gas-phase dissociative ionization e⁻ + SiF(NMe2) → Si(NMe2) + F⁺ + 2 e⁻; ωB97M-V//ωB97X-D3(BJ) (remark: not checked against measurements); thermochemical threshold at 0 K 23.84 eV
a Si dangling bond (backed by three N) with Sb in place of the Si near the interface of SiO2 on Si3N4, 6.8 Å into the amorphous Si3N4 from interface 1; HISS (remark: one site in one model; a metastable level in HSE06; the defect moves or rebonds away from this site; the same calculation in HSE06 missed its lab check); -1/-2 CTL referenced to the VBM of amorphous Si₃N₄ 3.04 eV
ZrO₂ in the antipolar Pbca structure, dual-substituted on the cation sublattice with 6.25% Y and 6.25% Ta, fully relaxed Zr₂₈Y₂Ta₂O₆₄ supercell, one special quasi-random structure; r2SCAN meta-GGA (remark: not checked against measurements); energy above the polar orthorhombic phase (Pca2_1) -10.2 meV per formula unit
Si-O bond-breaking reaction of the SiON model cluster Si(NH₂)(OH)₂-OSiH₃ by acid hydrolysis with H₃O⁺ as the aqueous etchant, extra explicit waters: 3, etchant: 1 M, mechanism: associative; r2SCAN-D4/SMD//B3LYP-D4 (remark: this method missed its lab check); ΔGRC relative to isolated reactants (T = 25 °C) -11.8 kJ/mol; free energy of the Si–O bond-forming transition state TS1 relative to the isolated reactants at 25 °C 0.0 kJ/mol; relative Gibbs energy of intermediate 1 (adduct, 25 °C, separated reactants = 0) -11.5 kJ/mol; Gibbs free energy of the second intermediate (adduct) relative to the separated reactants at 25 °C -4.9 kJ/mol; free energy of the third activated complex (H transfer) relative to the sum of the individual reactant free energies at 25 °C 9.0 kJ/mol; relative Gibbs energy of intermediate 3 (adduct, 25 °C, separated reactants = 0) 6.2 kJ/mol
ZnO (P6₃mc), (0001) intrinsic stacking fault with ...ABABCBCB... stacking, n = 2×10²⁰ cm⁻³; HSE06 on r2SCAN geometries (remark: not checked against measurements); planar fault energy 39.6 mJ/m²
the gas-phase dissociative electron attachment e⁻ + Nb(vinyl)F4 → Nb(vinyl)F3⁻ + F; r2SCAN-D4//ωB97X-D3(BJ) (remark: not checked against measurements; a ground state's spin is unsure); thermochemical threshold at 0 K 4.38 eV
isolated He⁰–La⁰ atom pair, b = 0 trajectory on the lowest electronic state found, as a function of relative translational energy; scalar-relativistic ωB97M-V (remark: not checked against measurements); minimum approach distance at an energy of 1000 eV 0.295 Å; minimum approach distance at an energy of 3000 eV 0.1726 Å
fluorinated m-ZrO₂(1̄11), F areal density 18.0 × 10¹⁴ cm⁻², reaction Zr(acac)* + F* + Sn(acac)2(g) → Zr(acac)2* + SnF(acac)(g) at a top Zr atom (originally bonded to already come out onto the surface, 6.4 Å from its site, and has 6 F), reconstructed surface, 1.33 nm² cell; HSE06-D3(BJ)//r2SCAN+rVV10 (remark: not checked against measurements; crowded by its periodic images; includes a rearrangement of the surface; the surface has many rebuilt forms, and lower ones may exist; the surface is metastable, as it has a lower form); ligand-uptake reaction energy -0.96 eV